Calculated properties

HSE run on Pt on Si's site near the interface of SiO2 on Si(001) (model 3), 3.4 Å into the Si from interface 1 (remark: one site in one model; one charge is only metastable) finished: +1/0 trap level above the silicon valence band edge = -0.20 eV, -1/-2 trap level above the silicon valence band edge = 1.34 eV
r²SCAN run on an O vacancy near the interface of Si4O5N2 on Si(001), 4.7 Å into the amorphous Si4O5N2 from interface 1, at a site bonded to 2 Si (remark: one site in one model; one charge is only metastable; the defect moves or rebonds away from this site; its rebonding leaves an atom further out short of a bond; not converged with the cell's size; the same calculation in HSE06 missed its lab check) finished: +2/+1 trap level above the silicon valence band edge = -0.69 eV
HISS run on Si dangling bond (backed by two Si and one O) with added O near the interface of HfO2/SiO2 on Si(001), at a depth of 0.6 Å in Si, measured from interface 1 between its upper (001) face and SiO2 (remark: one site in one model; a lower structure may be missing; the passivant also bonds to other atoms; the defect moves or rebonds away from this site; the same calculation in HSE06 missed its lab check) finished: +1/-1 trap level above the silicon valence band edge = 1.11 eV
HISS run on N vacancy with added F near the Si3N4/Si(001) interface, at a depth of 2.1 Å in amorphous Si3N4 from interface 1 (remark: one site in one model; one charge is only metastable; includes a wider rearrangement of the stack; the same calculation in HSE06 missed its lab check) finished: -1/-2 trap level above the silicon valence band edge = 2.66 eV
HISS run on B_Si–H complex near the Si(001)/HfO2 interface, at a depth of 8.6 Å in Si, measured from interface 1 between its upper (001) face and HfO2 (remark: one site in one model; one charge is only metastable; the passivant doesn't stay bonded at the defect; the same calculation in HSE06 missed its lab check) finished: -1/-2 trap level above the silicon valence band edge = 1.91 eV
TASK run on interstitial H near the interface of ZrO2/SiO2 on Si(001), 2.1 Å on the SiO2 side of interface 2, the first interface of SiO2 with ZrO2, bonds to 1 O (q = +1), to 1 Zr (q = -1) (remark: one site in one model; one charge is only metastable; the same calculation in HSE06 missed its lab check) finished: +1/-1 trap level above the silicon valence band edge = -0.17 eV
HSE run on V_O near the Al2O3/Si(001) interface, lower Si(001)/Al2O3 interface (no. 2), 0.5 Å into the amorphous Al2O3, site bonded to 1 Al + 1 Si (remark: one site in one model; one charge is only metastable; includes a wider rearrangement of the stack; this method missed its lab check) finished: +1/0 trap level above the silicon valence band edge = -1.05 eV, depth of the (+1/0) transition level below the Si conduction band edge = 2.18 eV, E(+1/0) − EV, with EV of amorphous Al2O3 = 2.33 eV, Ec − E(+1/0), amorphous Al2O3 = 3.11 eV